We ran HSE06 ΔSCF on r2SCAN+rVV10 geometries on a surface Hf atom (bonded to 6 O, and to Cl of the adsorbate; 1.1 Å below the adsorbate-free surface's top heavy atom; one of 2 alike) beside intact adsorbed AlCl3 on clean (001)-oriented monoclinic HfO₂ surface (adsorbed at a surface density of 0.95 × 10¹⁴ per cm²) (remark: its lab check passed, but had no case like this; the surface is metastable, as it has a lower form; at best metastable, as a reacted form is lower; less sure for a transition metal in a compound) and found that its core-level Hf 4f7/2 binding-energy shift (relative to the substrate's own line) is 0.24 eV.